DFT results

Crystal	Space group	Theory	Remark	Result	experiment
(H3O)MgF3	R3	PBEsol	-	net magnetic moment μ 0.00 Bohr magnetons per atom	-
S3V	Ama2, #40	r2SCAN	-	ΔEf -0.69 eV per atom	-
YAl2	P63/mmc	PBEsol	-	ρ 3.98 g/cm^3; N(EF) 0.66 per eV per atom	YAl2 (Fd-3m): density 3.933 g/cm³ (X-ray density)
wolframite-type indium orthovanadate	-	the Bethe-Salpeter equation (on r²SCAN's bands)	-	lowest singlet exciton binding energy from the Bethe–Salpeter equation 0.390 eV; energy of the first bright exciton relative to the lowest singlet exciton 0.000 meV; total oscillator strength per unit volume of the lowest-energy bright exciton 0.59 per nm³; exciton singlet–triplet splitting 55.4 meV	-
Cr2LiO8Tb	P-4n2, #118	DD-r²SCANH	4f levels left out	DD-r²SCANH direct–fundamental gap difference Eg,dir − Eg 0.10 eV	-
AsBa2NSr	Cmcm, #63	a calculation of effective masses (r²SCAN on HSE06's structure, without spin-orbit coupling)	-	average hole effective mass 0.35 m₀; conduction-band density of states effective mass 0.50 m₀; electron effective mass in the lightest direction 0.19 m₀; effective electron mass mn* in the direction of largest mass 0.92 m₀; energy separation to the next conduction band at the CBM 0.17 eV; hole DOS mass 0.37 m₀	-
Nb2ReAl	Fm-3m	PBEsol	-	ρ 10.27 g/cm^3; N(EF) 1.11 per eV per atom	-
Se3Zr2	C2/c, #15	r2SCAN	-	net magnetic moment μ 0.00 Bohr magnetons per atom	-
Co2Ge2La	I4/mmm, #139	PBEsol	-	ΔEf -0.63 eV per atom	-
LiOH	P4/nmm	HSE06	-	calculated minimum vertical gap between the valence and conduction bands 5.82 eV; ρ 1.41 g/cm^3	density 1.5 g/cm³ (298 K)
NaAlBr4 (sodium aluminum bromide)	I41/a, #88	r²SCAN+rVV10	-	calculated bandgap 4.29 eV	-
Ge2LiN3	Cmc21, #36	PBEsol	-	net magnetic moment μ 0.00 Bohr magnetons per atom	-
AuKSe	Cmme, #67	r²SCAN+rVV10	-	ρ 5.56 g/cm^3; energy relative to competing phases 49 meV per atom; E_coh per atom 3.23 eV per atom	-
AlB	P63/mmc, #194	r²SCAN+rVV10	-	ρ 2.98 g/cm^3; energy relative to competing phases 61 meV per atom; E_coh per atom 5.01 eV per atom; N(EF) 0.19 per eV per atom	-
Ba2BrCl3	Pn-3m, #224	r²SCAN+rVV10	-	frequency of the highest optical mode at q = 0 neglecting LO–TO splitting 177 1/cm; dominant Raman peak position (120–400 cm⁻¹ window) 152 1/cm; scattering efficiency S of the strongest band at Raman shifts from 120 to 400 cm⁻¹ 136.4 10⁻⁹ per cm and steradian; differential Raman cross-section per unit volume summed over all non-LO lines between 120 and 400 cm⁻¹ 148.0 10⁻⁹ per cm and steradian; integrated intensity of the strongest Raman peak between 120 and 400 cm⁻¹ relative to the whole spectrum 86 %	-
Ba2Cu2Ga	P-3m1	r2SCAN	-	ρ 5.04 g/cm^3; energy relative to competing phases 26 meV per atom; E_coh per atom 3.13 eV per atom; N(EF) 0.71 per eV per atom	-